Relaxed structures from a DFT study of Mg on Sn's site in Zn2SnO4 (P4122)

They can include metastable forms and reference structures, such as a clean host or a free molecule. Learned potentials proposed many of the starting structures, and made any amorphous part.

A periodic cell (MgO64Sn15Zn32, charge +1, atomic moments summing to 0.9 μB), relaxed in r2SCAN with forces of up to 0.26 eV/Å left:
112
Lattice="6.133 6.133 -8.6148 6.133 -6.133 -8.6148 -6.133 6.133 -8.6148" pbc="T T T"
Zn 4.733 6.117 -23.73
O 4.546 3.202 -21.657
Zn 6.109 4.725 -21.572
O 4.546 6.053 -21.634
O 7.689 3.183 -21.477
Zn 4.568 7.647 -20.518
O 2.926 4.561 -19.501
O 6.183 4.559 -19.466
Sn 7.567 3.071 -19.429
O 2.914 1.558 -19.345
O 6.16 1.572 -19.302
O 9.045 1.57 -19.314
O 2.944 7.714 -19.328
Zn 4.567 4.518 -18.331
Mg 2.963 1.638 -17.358
O 1.587 9.029 -17.351
O 7.615 0.128 -17.271
Sn 9.21 1.438 -17.251
O 1.494 2.957 -17.344
O 7.739 2.97 -17.35
O 1.535 6.166 -17.326
O 10.701 0.063 -17.202
Zn 0.057 1.383 -17.229
Zn 6.19 1.619 -17.227
O 4.566 6.147 -17.207
Sn 3.045 7.498 -17.249
O 4.577 2.855 -17.149
Zn 1.526 4.539 -16.195
O 3.3 0.607 -15.674
O 6.065 1.622 -15.153
O 9.315 1.585 -15.184
O 3.214 7.634 -15.185
O -0.054 7.693 -15.161
O -0.099 1.553 -15.14
Sn -1.453 3.069 -15.11
Sn 4.708 3.16 -15.133
Zn -1.37 6.14 -15.1
Zn 4.753 6.15 -15.083
Sn -1.429 9.192 -15.106
O -0.06 10.7 -15.066
O 3.005 1.884 -15.03
O -0.073 4.561 -15.03
O 3.195 4.595 -15.007
O 6.108 4.612 -15.039
Zn 5.015 0.011 -14.921
Zn 7.723 1.566 -13.992
Zn 1.559 7.684 -14.031
Zn 1.37 1.576 -13.876
O 4.572 -2.94 -13.021
Sn 3.043 -1.463 -12.979
Sn 9.175 -1.455 -12.957
O 4.554 -0.082 -12.989
O -1.591 3.201 -13.023
O 4.57 3.233 -13.046
Zn 0.009 4.778 -12.962
O -1.569 6.064 -12.989
O 4.577 6.083 -12.978
O 7.685 -2.93 -12.858
Zn 6.114 -1.472 -12.881
O 1.546 -0.084 -12.889
O 7.659 -0.083 -12.92
O 7.699 3.212 -12.858
Sn 3.071 4.727 -12.935
Zn 6.134 4.773 -12.919
O 1.563 6.088 -12.861
O 1.562 3.247 -12.83
Zn 4.564 1.573 -11.89
Zn -1.602 7.693 -11.856
O 2.928 -1.584 -10.904
O -3.185 4.525 -10.884
O 2.939 4.574 -10.86
Sn 7.581 -3.081 -10.764
O 6.188 -1.58 -10.843
Zn 1.37 -0.009 -10.803
Zn 7.49 -0.013 -10.807
O 0.052 1.601 -10.755
O 6.179 1.564 -10.76
Sn 7.557 3.048 -10.793
Sn 1.478 3.068 -10.776
O 0.08 4.567 -10.827
O 6.246 4.61 -10.813
Zn 1.359 6.157 -10.77
O 6.197 -4.589 -10.724
O 2.935 1.571 -10.721
Zn -1.543 4.038 -10.04
Zn 4.571 -1.565 -9.719
Zn 4.599 4.579 -9.708
O -4.524 6.167 -8.754
O 1.569 0.065 -8.72
O 1.587 2.929 -8.724
O 4.537 -3.2 -8.552
O 4.558 0.055 -8.588
Zn -0.002 1.333 -8.644
Sn 3.069 1.435 -8.641
Zn 6.125 1.367 -8.644
O -1.579 2.845 -8.556
O 4.56 2.923 -8.562
Zn 1.582 -1.525 -7.575
Zn -4.565 4.578 -7.591
Zn 1.579 4.579 -7.594
O 3.205 1.571 -6.572
O -0.043 1.56 -6.543
Sn -1.446 3.016 -6.476
O -0.083 4.545 -6.504
O 3.2 -1.567 -6.406
O -2.99 4.348 -6.39
O 3.197 4.549 -6.417
Zn 1.568 1.562 -5.397
Sn 3.057 -1.433 -4.354
O 1.572 -0.053 -4.242
Zn -1.546 1.557 -3.221
Zn 1.467 0.041 -2.163

A periodic cell (MgO64Sn15Zn32, charge +2), relaxed in HSE06 with forces of up to 0.12 eV/Å left:
112
Lattice="6.133 6.133 -8.6148 6.133 -6.133 -8.6148 -6.133 6.133 -8.6148" pbc="T T T"
Zn 4.76 6.15 -23.714
O 4.513 3.191 -21.615
O 4.558 6.056 -21.619
O 7.715 3.194 -21.45
Zn 6.119 4.758 -21.517
Zn 4.588 7.646 -20.495
O 2.944 4.55 -19.477
O 6.219 4.573 -19.456
Sn 7.57 3.069 -19.398
O 6.165 1.581 -19.278
O 9.049 1.585 -19.288
O 2.953 7.747 -19.288
O 2.849 1.533 -19.226
Zn 4.615 4.593 -18.314
O 7.645 0.132 -17.269
O 1.462 2.976 -17.324
O 7.754 2.977 -17.332
O 1.552 6.195 -17.298
O 1.601 9.021 -17.324
O 10.751 0.132 -17.194
Sn 9.198 1.447 -17.231
Zn 6.221 1.64 -17.183
Mg 3.065 1.893 -17.23
O 4.577 6.194 -17.163
Sn 3.065 7.51 -17.231
O 4.668 2.976 -17.137
Zn 1.514 4.593 -16.148
Zn 1.523 10.181 -15.805
O 3.279 1.535 -15.235
O -0.037 1.58 -15.183
O 9.347 1.584 -15.173
O 3.178 7.748 -15.174
O 5.954 -1.47 -15.099
O 6.061 1.58 -15.15
Sn -1.441 3.068 -15.064
Sn 4.679 3.094 -15.087
Zn -1.384 6.149 -15.075
Zn 4.767 6.147 -15.065
O -0.065 7.747 -15.127
Sn -1.498 9.193 -15.055
O 9.307 -1.577 -14.992
O -0.089 4.573 -15.006
O 3.186 4.55 -14.986
O 6.066 4.573 -15.022
O -0.107 10.68 -15.003
O 3.178 -1.607 -14.931
Zn 4.72 0.123 -14.871
Zn 1.617 1.543 -14.045
Zn 7.701 1.554 -13.999
Zn 1.542 7.647 -13.967
O 4.564 -2.921 -13.007
O -1.586 3.193 -13.011
O 4.571 3.221 -13.014
O -1.585 6.062 -12.964
O 4.572 6.064 -12.974
Sn 3.067 -1.446 -12.87
Zn 6.129 -1.404 -12.902
Sn 9.191 -1.433 -12.929
O 1.581 -0.071 -12.884
O 4.56 -0.072 -12.903
O 7.691 -0.07 -12.872
Sn 3.072 4.701 -12.921
Zn 6.133 4.727 -12.945
Zn 0.011 4.756 -12.945
O 7.693 -2.912 -12.831
O 1.617 3.192 -12.846
O 7.697 3.213 -12.839
O 1.571 6.057 -12.843
Zn 4.58 1.59 -11.826
Zn -1.619 7.674 -11.802
Zn 4.561 7.687 -11.847
O -3.184 4.527 -10.917
O 2.956 4.555 -10.857
Sn 7.582 -3.039 -10.759
O 2.924 -1.588 -10.842
O 6.196 -1.56 -10.824
Zn 1.381 0.016 -10.772
Zn 7.494 0.013 -10.781
Sn 1.495 3.058 -10.79
Sn 7.58 3.079 -10.777
O 0.104 4.546 -10.846
O 6.308 4.662 -10.75
O 6.201 -4.554 -10.696
O 0.061 1.614 -10.72
O 2.941 1.577 -10.676
O 6.208 1.612 -10.715
Zn 1.368 6.15 -10.749
Zn -1.527 4.04 -10.047
Zn 4.574 -1.511 -9.69
Zn 4.612 4.609 -9.681
Zn 6.041 -4.492 -8.662
O 1.573 0.098 -8.676
O 1.582 2.956 -8.72
O -2.448 5.812 -8.696
O 4.556 0.099 -8.557
Zn 0.012 1.387 -8.613
Zn 6.118 1.388 -8.62
Sn 3.064 1.466 -8.616
O 4.508 -3.155 -8.515
O -1.602 2.887 -8.522
O 4.547 2.956 -8.512
O -3.658 5.822 -8.536
Zn 1.518 4.61 -7.551
Zn 1.555 -1.511 -7.543
O 3.19 1.577 -6.556
O -0.078 1.613 -6.517
Sn -1.45 3.082 -6.453
O 3.206 -1.588 -6.39
Zn 1.549 1.591 -5.406
Sn 3.063 -1.447 -4.363
O 1.569 -0.072 -4.329
Zn 1.411 0.122 -2.356

A periodic cell (MgO64Sn15Zn32, charge +2, net moment 2 μB), relaxed in HSE06 with forces of up to 0.15 eV/Å left:
112
Lattice="6.133 6.133 -8.6148 6.133 -6.133 -8.6148 -6.133 6.133 -8.6148" pbc="T T T"
Zn 4.762 6.149 -23.718
O 6.017 4.542 -23.605
O 4.5 3.189 -21.608
O 4.555 6.054 -21.624
O 7.716 3.194 -21.452
Zn 6.118 4.761 -21.516
Zn 4.588 7.638 -20.509
O 2.939 4.558 -19.474
O 6.219 4.58 -19.46
Sn 7.562 3.067 -19.398
O 6.163 1.578 -19.275
O 9.046 1.585 -19.288
O 2.961 7.761 -19.287
O 2.847 1.545 -19.2
Zn 4.619 4.609 -18.32
O 7.645 0.131 -17.269
O 1.442 2.999 -17.321
O 7.758 2.979 -17.332
O 1.549 6.201 -17.299
O 1.605 9.024 -17.326
O 10.75 0.13 -17.193
Sn 9.198 1.445 -17.231
Zn 6.225 1.644 -17.184
Mg 3.064 1.974 -17.231
O 4.58 6.2 -17.163
Sn 3.065 7.508 -17.231
O 4.687 2.998 -17.14
Zn 1.51 4.609 -16.141
Zn 1.507 10.082 -15.732
O 3.282 1.546 -15.261
O -0.033 1.578 -15.187
O 6.071 1.588 -15.152
O 9.35 1.585 -15.173
O 3.169 7.759 -15.175
O 5.955 -1.468 -15.094
Sn -1.433 3.067 -15.064
Sn 4.687 3.099 -15.088
Zn -1.384 6.153 -15.072
Zn 4.769 6.151 -15.066
O -0.058 7.759 -15.127
O 9.299 -1.578 -14.991
O -0.091 4.58 -15.001
O 3.189 4.557 -14.987
O 6.069 4.58 -15.019
Sn -1.507 9.192 -15.045
O 3.173 -1.619 -14.925
Zn 4.734 0.138 -14.86
Zn 1.629 1.542 -14.058
Zn 7.708 1.557 -13.997
Zn 1.541 7.638 -13.954
O 4.563 -2.917 -13.001
O -1.587 3.195 -13.01
O 4.576 3.219 -13.019
O -1.586 6.064 -12.962
O 4.571 6.067 -12.975
Sn 3.068 -1.443 -12.866
Zn 6.129 -1.402 -12.905
Sn 9.185 -1.435 -12.927
O 1.582 -0.068 -12.885
O 4.557 -0.067 -12.899
O 7.693 -0.066 -12.872
O 1.629 3.189 -12.854
Sn 3.079 4.699 -12.92
Zn 6.133 4.732 -12.941
Zn 0.012 4.762 -12.946
O 7.687 -2.913 -12.828
O 7.699 3.216 -12.846
O 1.575 6.054 -12.838
Zn 4.585 1.594 -11.824
Zn -1.633 7.675 -11.789
Zn 4.554 7.69 -11.85
O -3.176 4.515 -10.922
O 0.113 4.541 -10.858
O 2.963 4.555 -10.856
Sn 7.576 -3.035 -10.758
O 2.918 -1.59 -10.839
O 6.193 -1.553 -10.828
Zn 1.381 0.02 -10.774
Zn 7.494 0.018 -10.781
Sn 1.505 3.058 -10.801
Sn 7.573 3.085 -10.784
O 6.307 4.666 -10.752
O 6.191 -4.545 -10.695
O 0.054 1.626 -10.72
O 2.943 1.574 -10.677
O 6.21 1.614 -10.713
Zn 1.367 6.149 -10.744
Zn -1.509 3.946 -10.117
Zn 4.574 -1.51 -9.691
Zn 4.618 4.609 -9.678
Zn 6.037 -4.49 -8.664
O 1.572 0.097 -8.679
O 1.585 2.954 -8.725
O -2.457 5.733 -8.679
O 4.557 0.097 -8.553
Zn 0.015 1.389 -8.609
Zn 6.114 1.389 -8.623
Sn 3.064 1.461 -8.617
O -3.646 5.741 -8.555
O 4.504 -3.154 -8.515
O -1.607 2.89 -8.521
O 4.545 2.953 -8.506
Zn 1.511 4.61 -7.554
Zn 1.556 -1.511 -7.541
O 3.187 1.574 -6.557
O -0.08 1.614 -6.519
O 3.211 -1.59 -6.393
Sn -1.444 3.083 -6.449
Zn 1.545 1.594 -5.408
Sn 3.059 -1.442 -4.367
O 1.571 -0.066 -4.333
Zn 1.396 0.138 -2.371

A periodic cell (MgO64Sn15Zn32, charge +1, net moment 1 μB), relaxed in HSE06 with forces of up to 0.18 eV/Å left:
112
Lattice="6.133 6.133 -8.6148 6.133 -6.133 -8.6148 -6.133 6.133 -8.6148" pbc="T T T"
Zn 4.776 6.145 -23.719
O 4.542 3.207 -21.635
O 4.571 6.063 -21.622
Zn 6.133 4.755 -21.529
O 7.719 3.191 -21.44
Zn 4.584 7.661 -20.481
O 2.95 4.564 -19.488
Sn 7.567 3.067 -19.393
O 6.216 4.569 -19.447
O 2.878 1.567 -19.279
O 6.168 1.578 -19.279
O 9.052 1.584 -19.283
O 2.943 7.731 -19.292
Zn 4.604 4.567 -18.302
O 7.644 0.129 -17.263
O 1.493 2.95 -17.327
O 7.75 2.972 -17.327
O 1.559 6.186 -17.296
O 1.592 9.014 -17.335
O 10.752 0.129 -17.199
Sn 9.198 1.444 -17.231
Zn 6.199 1.632 -17.181
Mg 3.065 1.766 -17.231
O 4.571 6.186 -17.165
Sn 3.065 7.519 -17.231
O 4.637 2.95 -17.135
Zn 1.526 4.567 -16.16
Zn 1.581 10.373 -15.957
O -0.038 1.578 -15.183
O 3.252 1.567 -15.183
O 6.039 1.562 -15.151
O 9.343 1.584 -15.178
O 3.187 7.731 -15.17
O 5.972 -1.49 -15.083
Sn -1.438 3.066 -15.07
Sn 4.652 3.08 -15.084
Zn -1.382 6.146 -15.075
Zn 4.754 6.136 -15.063
O -0.067 7.727 -15.13
Sn -1.46 9.203 -15.075
O 9.33 -1.571 -15.002
O -0.087 4.568 -15.015
O 3.179 4.564 -14.974
O 6.05 4.558 -15.02
O -0.067 10.691 -15.04
O 3.205 -1.606 -14.918
Zn 4.664 0.099 -14.904
Zn 1.614 1.55 -14.034
Zn 7.682 1.548 -14.015
Zn 1.546 7.66 -13.981
O 4.568 -2.935 -12.996
O -1.59 3.191 -13.022
O 4.557 3.224 -13.004
O -1.587 6.056 -12.97
O 4.56 6.064 -12.961
Sn 3.073 -1.456 -12.864
Zn 6.139 -1.394 -12.915
Sn 9.203 -1.431 -12.937
O 1.584 -0.077 -12.877
O 4.561 -0.08 -12.897
O 7.703 -0.069 -12.885
O 7.695 3.198 -12.851
Sn 3.06 4.702 -12.91
Zn 6.124 4.739 -12.931
Zn -0.003 4.755 -12.932
O 7.706 -2.909 -12.843
O 1.588 3.207 -12.826
O 1.559 6.063 -12.84
Zn 4.571 1.585 -11.83
Zn -1.617 7.683 -11.813
Zn 4.581 7.681 -11.832
O -3.208 4.527 -10.929
Sn 7.611 -3.053 -10.763
O 2.926 -1.591 -10.834
O 6.213 -1.575 -10.827
Zn 1.379 0.013 -10.772
Zn 7.509 0.004 -10.784
Sn 1.457 3.069 -10.771
Sn 7.572 3.069 -10.785
O 0.064 4.557 -10.807
O 2.933 4.562 -10.845
O 6.291 4.643 -10.764
O 6.223 -4.571 -10.696
O 0.064 1.594 -10.717
O 2.927 1.59 -10.674
O 6.205 1.592 -10.722
Zn 1.354 6.145 -10.743
Zn -1.584 4.24 -9.89
Zn 4.59 -1.516 -9.697
Zn 4.61 4.61 -9.693
Zn 6.064 -4.501 -8.666
O 1.572 0.096 -8.668
O 1.58 2.954 -8.707
O -2.414 5.873 -8.673
O 4.557 0.096 -8.564
Zn 0.002 1.381 -8.611
Zn 6.128 1.381 -8.621
Sn 3.064 1.465 -8.617
O -3.721 5.873 -8.559
O 4.513 -3.161 -8.52
O -1.595 2.881 -8.512
O 4.55 2.953 -8.525
Zn 1.54 -1.516 -7.535
Zn 1.519 4.611 -7.539
O 3.203 1.59 -6.56
O -0.075 1.592 -6.51
O 3.204 -1.591 -6.398
Sn -1.442 3.07 -6.447
Zn 1.559 1.585 -5.403
Sn 3.056 -1.455 -4.368
O 1.569 -0.079 -4.335
Zn 1.466 0.1 -2.329

A periodic cell (MgO64Sn15Zn32), relaxed in HSE06 with forces of up to 0.16 eV/Å left:
112
Lattice="6.133 6.133 -8.6148 6.133 -6.133 -8.6148 -6.133 6.133 -8.6148" pbc="T T T"
Zn 4.778 6.142 -23.72
O 4.56 3.217 -21.651
O 4.572 6.064 -21.622
Zn 6.141 4.752 -21.543
O 7.719 3.189 -21.429
Zn 4.575 7.673 -20.473
O 2.953 4.572 -19.495
Sn 7.575 3.066 -19.386
O 6.218 4.566 -19.442
O 2.918 1.608 -19.309
O 6.179 1.579 -19.281
O 9.065 1.587 -19.281
O 2.932 7.704 -19.297
Zn 4.596 4.555 -18.296
O 7.646 0.13 -17.26
O 1.508 2.951 -17.339
O 7.743 2.968 -17.323
O 1.563 6.189 -17.288
O 1.589 9.018 -17.337
O 10.75 0.129 -17.202
Sn 9.198 1.445 -17.231
Zn 6.172 1.624 -17.188
Mg 3.066 1.696 -17.231
O 4.567 6.189 -17.173
Sn 3.065 7.535 -17.231
O 4.623 2.951 -17.123
Zn 1.534 4.554 -16.166
Zn 1.609 10.567 -16.085
O 6.007 1.531 -15.162
O -0.049 1.579 -15.181
O 3.21 1.608 -15.152
O 9.331 1.586 -15.18
O 3.199 7.704 -15.165
O 5.977 -1.512 -15.086
Zn 4.556 0.042 -15.071
Sn -1.444 3.065 -15.077
Sn 4.642 3.064 -15.072
Zn -1.38 6.149 -15.073
Zn 4.745 6.121 -15.066
O -0.066 7.719 -15.128
Sn -1.441 9.208 -15.09
O -0.052 10.696 -15.063
O 9.337 -1.568 -15.007
O 6.046 4.548 -15.006
O -0.088 4.566 -15.02
O 3.177 4.571 -14.966
O 3.192 -1.645 -14.907
Zn 7.648 1.545 -14.029
Zn 1.599 1.558 -14.024
Zn 1.556 7.673 -13.989
O 4.574 -2.945 -12.99
O 4.552 -0.077 -12.951
O -1.589 3.189 -13.032
O 4.55 3.227 -12.992
O -1.585 6.052 -12.973
O 7.713 -2.907 -12.855
Sn 3.081 -1.461 -12.877
Zn 6.135 -1.369 -12.95
Sn 9.205 -1.434 -12.938
O 1.583 -0.081 -12.874
O 7.708 -0.07 -12.898
O 7.689 3.187 -12.856
Sn 3.057 4.699 -12.907
Zn -0.011 4.752 -12.919
Zn 6.128 4.763 -12.897
O 4.555 6.063 -12.949
O 1.57 3.217 -12.811
O 1.557 6.065 -12.84
Zn 4.566 1.565 -11.854
Zn -1.603 7.691 -11.823
O -3.195 4.487 -10.94
Sn 7.621 -3.067 -10.774
O 2.931 -1.586 -10.84
O 6.216 -1.584 -10.841
Zn 1.377 0.015 -10.774
Zn 7.517 -0.012 -10.781
Sn 1.439 3.076 -10.758
Sn 7.572 3.054 -10.79
O 0.049 4.563 -10.784
O 2.926 4.566 -10.839
O 6.285 4.621 -10.761
Zn -4.559 6.174 -10.776
O 6.257 -4.602 -10.685
O 0.064 1.586 -10.718
O 2.922 1.594 -10.673
O 6.2 1.571 -10.732
Zn 1.352 6.142 -10.742
Zn -1.612 4.434 -9.762
Zn 4.601 -1.521 -9.703
Zn 4.614 4.606 -9.697
Zn 6.091 -4.508 -8.659
O 1.572 0.094 -8.664
O 1.579 2.949 -8.702
O 4.558 0.095 -8.568
Zn -0.007 1.385 -8.611
Zn 6.138 1.385 -8.621
Sn 3.065 1.465 -8.617
O -3.813 5.913 -8.634
O -2.322 5.913 -8.598
O 4.52 -3.165 -8.524
O -1.591 2.885 -8.509
O 4.55 2.949 -8.53
Zn 1.528 -1.521 -7.529
Zn 1.516 4.606 -7.535
O 3.207 1.594 -6.56
O -0.071 1.571 -6.501
O 3.199 -1.586 -6.393
Sn -1.442 3.054 -6.441
Zn 1.564 1.565 -5.379
Sn 3.049 -1.461 -4.355
O 1.578 -0.077 -4.282
Zn -1.518 1.544 -3.203

A periodic cell (MgO64Sn15Zn32, charge -1, net moment 1 μB), relaxed in HSE06 with forces of up to 0.12 eV/Å left:
112
Lattice="6.133 6.133 -8.6148 6.133 -6.133 -8.6148 -6.133 6.133 -8.6148" pbc="T T T"
Zn 4.757 6.133 -23.702
O 4.544 3.204 -21.643
O 4.562 6.055 -21.602
Zn 6.135 4.745 -21.54
O 7.722 3.191 -21.44
Zn 4.581 7.678 -20.472
O 2.944 4.566 -19.485
Sn 7.57 3.061 -19.384
O 6.213 4.559 -19.443
O 2.912 1.59 -19.318
O 6.199 1.566 -19.341
O 9.062 1.577 -19.293
O 2.936 7.718 -19.296
Zn 4.586 4.543 -18.285
O 7.67 0.097 -17.281
Zn 6.05 1.442 -17.252
O 1.532 2.944 -17.326
O 7.727 2.93 -17.331
O 1.569 6.207 -17.286
O 1.59 9.052 -17.333
O 4.457 0.026 -17.205
O 10.73 0.095 -17.191
Zn 0.089 1.437 -17.219
Sn 9.2 1.436 -17.236
Mg 3.067 1.558 -17.236
O 4.565 6.206 -17.186
Sn 3.067 7.561 -17.235
O 4.603 2.943 -17.143
Zn 1.547 4.544 -16.186
Zn 7.663 4.573 -16.155
O 3.224 1.591 -15.154
O 9.34 1.578 -15.18
O 3.2 7.717 -15.175
Zn 4.628 0.034 -15.115
O -0.064 1.566 -15.131
O 6.046 1.553 -15.149
Sn -1.435 3.061 -15.086
Sn 4.653 3.051 -15.111
Zn -1.384 6.131 -15.079
Zn 4.748 6.12 -15.081
O -0.074 7.706 -15.131
Sn -1.443 9.198 -15.08
O 6.026 -1.553 -15.039
O 9.329 -1.586 -14.996
O 6.05 4.548 -15.018
O -0.079 4.56 -15.027
O 3.19 4.567 -14.986
O -0.072 10.685 -15.032
Zn 1.616 1.548 -14.042
Zn 7.663 1.546 -14.026
Zn 1.555 7.678 -13.999
O 4.545 -2.943 -13.015
O 4.559 -0.087 -12.963
O -1.586 3.191 -13.03
O 4.558 3.215 -13.019
O -1.575 6.051 -12.98
O 4.557 6.064 -12.971
Sn 3.071 -1.45 -12.911
Zn 6.137 -1.384 -12.935
Sn 9.196 -1.442 -12.924
O 1.578 -0.082 -12.876
O 7.711 -0.069 -12.886
Zn 0 4.744 -12.931
Sn 3.073 4.689 -12.932
Zn 6.132 4.75 -12.921
O 1.573 6.054 -12.87
O 7.711 -2.917 -12.837
O 1.591 3.204 -12.83
O 7.723 3.19 -12.841
Zn 4.583 1.558 -11.874
Zn -1.614 7.682 -11.815
O 2.936 -1.599 -10.856
O -3.184 4.517 -10.89
O 2.938 4.548 -10.861
O 6.219 -1.586 -10.837
Zn 1.387 -0.003 -10.777
Zn 7.52 -0.013 -10.776
Sn 1.448 3.063 -10.778
Sn 7.577 3.063 -10.78
O 0.075 4.551 -10.823
O 6.243 4.58 -10.818
Zn 1.377 6.133 -10.77
O 6.221 -4.581 -10.709
Sn 7.614 -3.086 -10.744
O 0.077 1.573 -10.724
O 2.935 1.586 -10.68
O 6.208 1.572 -10.729
Zn 4.605 -1.561 -9.701
Zn -1.561 4.567 -9.703
Zn 4.611 4.593 -9.703
O 1.573 0.076 -8.669
O 1.588 2.934 -8.716
O -4.453 6.16 -8.653
O 4.562 0.076 -8.573
Zn -0.002 1.385 -8.618
Sn 3.068 1.439 -8.622
Zn 6.137 1.386 -8.623
O 4.541 -3.203 -8.525
O -1.587 2.919 -8.524
O 4.546 2.934 -8.527
Zn -4.57 4.57 -7.541
Zn 1.524 4.594 -7.539
O 3.201 1.587 -6.563
O -0.073 1.574 -6.512
Sn -1.443 3.064 -6.461
O 3.2 -1.598 -6.386
O -2.947 4.518 -6.352
Zn 1.552 1.558 -5.367
Sn 3.064 -1.45 -4.332
O 1.577 -0.087 -4.278
Zn -1.527 1.545 -3.216
Zn 1.508 0.034 -2.124

A periodic cell (MgO64Sn15Zn32, charge -2), relaxed in HSE06 with forces of up to 0.13 eV/Å left:
112
Lattice="6.133 6.133 -8.6148 6.133 -6.133 -8.6148 -6.133 6.133 -8.6148" pbc="T T T"
Zn 4.752 6.137 -23.702
O 4.546 3.203 -21.634
O 4.556 6.061 -21.592
Zn 6.132 4.753 -21.542
O 7.72 3.202 -21.445
Zn 4.577 7.687 -20.466
O 2.939 4.569 -19.48
O 6.216 1.575 -19.373
Sn 7.574 3.067 -19.383
O 6.214 4.568 -19.444
O 2.908 1.578 -19.326
O 9.067 1.59 -19.295
O 2.932 7.711 -19.293
Zn 4.581 4.53 -18.278
O 1.556 0.047 -17.288
O 7.705 0.087 -17.291
Zn 6.025 1.383 -17.271
O 1.533 2.947 -17.316
O 7.732 2.948 -17.334
O 1.569 6.211 -17.277
O 1.58 9.051 -17.327
O 4.575 0.047 -17.178
O 10.692 0.087 -17.174
Zn 0.108 1.383 -17.193
Mg 3.066 1.422 -17.233
Sn 9.198 1.453 -17.233
O 4.563 6.21 -17.188
Zn 0.004 7.521 -17.233
Sn 3.067 7.572 -17.231
O 4.599 2.947 -17.149
Zn 1.55 4.531 -16.187
Zn 7.66 4.569 -16.147
Zn 4.663 0.023 -15.165
O 9.332 1.59 -15.171
O 3.199 7.71 -15.17
O -0.084 1.575 -15.091
O 3.224 1.578 -15.139
O 6.063 1.571 -15.122
Sn 4.652 3.037 -15.127
Sn -1.442 3.069 -15.08
Zn -1.389 6.134 -15.073
Zn 4.746 6.118 -15.082
O -0.079 7.709 -15.125
Sn -1.448 9.205 -15.075
O 9.325 -1.583 -14.986
O -0.081 4.568 -15.021
O 3.192 4.57 -14.988
O 6.044 4.553 -15.02
O -0.079 10.689 -15.023
Zn 1.614 1.553 -14.051
Zn 7.662 1.552 -14.018
Zn 1.555 7.687 -13.998
O 4.541 -2.942 -13.018
O 4.562 -0.084 -12.967
O -1.588 3.201 -13.019
O 4.553 3.213 -13.022
O -1.576 6.06 -12.975
O 4.554 6.066 -12.974
Sn 3.07 -1.441 -12.929
Zn 6.135 -1.385 -12.927
Sn 9.195 -1.445 -12.92
O 1.575 -0.072 -12.875
O 7.712 -0.067 -12.876
Sn 3.073 4.687 -12.935
Zn 6.13 4.746 -12.924
Zn -0.001 4.752 -12.923
O 1.577 6.059 -12.872
O 7.714 -2.918 -12.826
O 1.587 3.204 -12.829
O 7.723 3.191 -12.833
Zn 4.585 1.56 -11.881
Zn -1.615 7.685 -11.798
O 2.936 -1.582 -10.866
O -3.185 4.516 -10.874
O 2.939 4.549 -10.867
O 6.221 -1.58 -10.831
Zn 1.388 0.001 -10.777
Zn 7.519 -0.015 -10.768
Sn 1.446 3.069 -10.773
Sn 7.576 3.067 -10.772
O 0.079 4.555 -10.828
O 6.214 4.556 -10.831
Zn 1.38 6.137 -10.763
O 6.201 -4.562 -10.728
Sn 7.61 -3.098 -10.721
O 0.077 1.574 -10.725
O 2.934 1.587 -10.677
O 6.205 1.57 -10.728
Zn 4.605 -1.565 -9.703
Zn -1.555 4.631 -9.659
Zn 4.603 4.609 -9.697
O 1.573 0.079 -8.665
O 1.585 2.94 -8.709
O 4.558 0.079 -8.571
Zn -0.005 1.388 -8.617
Sn 3.065 1.45 -8.617
O 4.532 -3.185 -8.515
O -1.58 2.919 -8.524
O 4.547 2.94 -8.525
Zn -4.579 4.631 -7.577
Zn 1.527 4.609 -7.539
O 3.198 1.588 -6.558
O -0.072 1.57 -6.507
Sn -1.445 3.066 -6.464
O 3.195 -1.582 -6.37
O -2.949 4.516 -6.362
O -0.084 4.556 -6.404
Zn 1.548 1.561 -5.353
Sn 3.062 -1.441 -4.308
O 1.57 -0.084 -4.268
Zn -1.529 1.552 -3.218
Zn 1.467 0.023 -2.071
